β-Si3N4, Al atom occupying a Si lattice site (Al_Si), 1 in 12; PBEsol; unit-cell parameter a 7.670 Å; unit-cell edge length c 2.925 Å; mean dopant-site bond length (CN = 4) 1.833 Å; relative change in volume per atom 1.606 %
tetragonal MoWO6 [P4mm], Nb atom occupying a W lattice site (Nb_W), 1 in 4; PBEsol; unit-cell parameter a 5.319 Å; unit-cell edge length c 3.988 Å; mean dopant-site bond length (CN = 5) 1.930 Å; relative change in volume per atom 1.173 %
orthorhombic Zn5Mg3O8 [Imm2], La atom occupying a Mg lattice site (La_Mg) (site 2 of 3), 1 in 6; PBE; unit-cell parameter a 6.724 Å; lattice constant b 7.930 Å; unit-cell edge length c 8.087 Å; mean dopant-site bond length (CN = 4) 2.275 Å; relative change in volume per atom 4.751 %
hexagonal HfWSe2Te2 [P-6m2], As atom occupying a Te lattice site (As_Te), 1 in 8; r²SCAN+D3(BJ); unit-cell parameter a 3.494 Å; unit-cell edge length c 13.81 Å; mean dopant-site bond length (CN = 3) 2.592 Å; relative change in volume per atom -1.865 %
trigonal GaInAsSb [P3m1]; PBEsol; unit-cell parameter a 4.298 Å; unit-cell edge length c 7.087 Å
orthorhombic MoWN2 [Pmm2], Bi atom occupying a W lattice site (Bi_W), 1 in 8; PBEsol; unit-cell parameter a 2.883 Å; lattice constant b 2.920 Å; unit-cell edge length c 4.968 Å; mean dopant-site bond length (CN = 6) 2.415 Å; relative change in volume per atom 4.341 %
tetragonal VNa3O4 [I-42m], Mo atom occupying a vanadium lattice site (Mo_V), under +2.4% of biaxial strain in the (001) plane, 1 in 4; PBEsol; unit-cell parameter a 5.119 Å; unit-cell edge length c 9.158 Å; mean dopant-site bond length (CN = 4) 1.820 Å; relative change in volume per atom -0.088 %
SnSi5C4Ge2 [P1]; r2SCAN; unit-cell parameter a 3.418 Å; lattice constant b 5.982 Å; unit-cell edge length c 9.028 Å
rhombohedral SnPbSeTe [R3m], Sb atom occupying a Te lattice site (Sb_Te), 14.3% Sb; PBEsol; unit-cell parameter a 4.370 Å; unit-cell edge length c 21.48 Å; mean dopant-site bond length (CN = 6) 3.070 Å; relative change in volume per atom -0.346 %
rhombohedral MgBa2B6O12 [R-3], Na atom occupying a Ba lattice site (Na_Ba), 1 in 4; PBE; unit-cell parameter a 7.136 Å; unit-cell edge length c 17.12 Å; mean dopant-site bond length (CN = 9) 2.890 Å; relative change in volume per atom -0.108 %
trigonal AlIn2As3 [P3m1]; PBEsol; unit-cell parameter a 4.207 Å; unit-cell edge length c 10.31 Å; theoretical density 5.060 g/cm3; mean nearest-neighbour distance 2.541 Å; shortest interatomic distance 2.450 Å
triclinic Ga6PNAs3Sb [P1]; PBE; unit-cell parameter a 3.958 Å; lattice constant b 7.936 Å; unit-cell edge length c 8.786 Å
zinc-blende SiGe, P atom occupying a Si lattice site (P_Si), 1 in 16; PBEsol; unit-cell parameter a 5.547 Å; mean dopant-site bond length (CN = 4) 2.411 Å; relative change in volume per atom -0.532 %
rhombohedral AlGaP2 [R3m], S atom occupying a P lattice site (S_P) (next to 3 Al and 1 P), 1 in 14; r2SCAN; unit-cell parameter a 3.837 Å; unit-cell edge length c 19.58 Å; mean dopant-site bond length (CN = 4) 2.458 Å; relative change in volume per atom 0.392 %
monoclinic Al11La3 [C2/m], Zn atom occupying an Al lattice site (Zn_Al) (12-fold site), 1 in 22; r2SCAN; unit-cell parameter a 13.81 Å; lattice constant b 10.12 Å; unit-cell edge length c 4.424 Å; mean dopant-site bond length (CN = 12) 3.085 Å; relative change in volume per atom -0.138 %
Heusler InAu2Lu, Cd atom occupying an In lattice site (Cd_In), 1 in 8; PBE; unit-cell parameter a 6.930 Å; mean dopant-site bond length (CN = 8) 2.991 Å; relative change in volume per atom -0.136 %